Simulation summary

[PBEsol] AgInC₄N₄ [P-43m, no. 215], 6 GPa (remark: without LO-TO splitting): ω_max(Γ) = 2340 cm⁻¹